First-principles data

CuPt-ordered Ga0.5Al0.5As, at p = 0.5 GPa by PBE → change in volume -0.762 %
ordered Hf0.5Zr0.5S2 in P-3m1, at p = 4 GPa by PBE+D3(BJ) → change in volume -7.887 %
TaVCrC in P-3m1, at p = 3 GPa by LDA → change in volume -1.142 %
HfAu2 in I4/mmm, at 4 GPa by PBEsol → change in volume -2.127 %
SiWO5 in I4mm, at p = 5 GPa by PBEsol → change in volume -3.033 %
ZrNb4VN6 in P3m1, at p = 8 GPa by PBEsol → change in volume -2.347 %
BaSrTi2O6 in P4/mmm, at 1.5 GPa by PBE → change in volume -0.878 %
HfZrO4 in Pc, at 7.5 GPa by PBEsol → change in volume -4.586 %
Fe3SO6 in R3, at p = 10 GPa by r2SCAN → change in volume -12.07 %
Sn2Si3CGe4 in R3m, at 2 GPa by PBEsol → change in volume -2.407 %
β-NaS in P63/mmc, at 2 GPa by PBE → change in volume -6.684 %
PbSrZr2O6 in P4/mmm, at p = 9 GPa by PBE → change in volume -5.084 %
VMoCo2Si2 in P-4m2, at p = 4.5 GPa by PBE → change in volume -2.122 %
TiBiFe2O6 in R3, at p = 3 GPa by PBEsol (remark: not the ground state) → change in volume -1.876 %
ZrSnS4 in P-4m2, at p = 4 GPa by PBEsol → change in volume -4.536 %
ordered PtIn1.5Ga0.5 in P-4m2, at p = 1.5 GPa by PBE → change in volume -1.502 %
geikielite (MgTiO3), at p = 3 GPa by PBEsol → change in volume -1.679 %
Li2NF in P-6m2, at p = 15 GPa by PBEsol → change in volume -15.39 %
ordered CoGe0.625Si0.375 in R3, at p = 9 GPa by PBE → change in volume -4.368 %
hexagonal Na3Sb in P6_3/mmc, at p = 1 GPa by r2SCAN → change in volume -4.392 %
HfSnO4 in P-4m2, at p = 5 GPa by PBEsol → change in volume -2.628 %
BiSb3Se3Te3 in R3m, at p = 3 GPa by r2SCAN+D3(BJ) → change in volume -6.852 %
B2NP in P3m1, at p = 6 GPa by PBE+D3(BJ) → change in volume -7.879 %
GeZnSSe in P-6m2, at p = 6 GPa by rev-vdW-DF2 → change in volume -15.70 %
InGaPAs in P3m1, at p = 3 GPa by PBEsol → change in volume -4.134 %
Ge3Ta5C5Sn3 in P3m1, at p = 8 GPa by rev-vdW-DF2 → change in volume -6.423 %
LiBiSn2O6 in R3, at p = 4 GPa by PBEsol → change in volume -3.134 %
2H-WSe2, at p = 3 GPa by PBE+D3(BJ) → change in volume -4.659 %
BaSnCO in P3m1, at p = 1 GPa by PBEsol → change in volume -1.359 %
TaMo3N4 in R-3m, at p = 12 GPa by PBE → change in volume -3.397 %
Sn4Si4C5Ge3 in P3m1, at p = 1.5 GPa by rev-vdW-DF2 → change in volume -1.826 %
RuCoSi4 in R-3m, at p = 3 GPa by PBE → change in volume -1.670 %